Compound  System  Theory  Remark  O 1s core-electron binding energy (CEBE) from the adsorbate-free substrate's vacuum level on a scale anchored to one measured line [eV]  ΔEB(O 1s) relative to the substrate line [eV]
dried amorphous SiO2, with strained, exposed Si and 1.4 free OH per nm²  surface O atom (bonded to H and Si; donating an H bond to O; 2.5 Å below the adsorbate-free surface's top heavy atom) beside reacted EtCOOH (split into C3H5O2 (on Si) and H (on O)), coverage 0.69 per nm²  PBEsol ΔSCF on r2SCAN+rVV10 geometries  its lab check passed, but had no case like this; one small patch, and a learned potential made the glass; the surface is metastable, as it has a lower form; other products may be lower  537.77  -0.40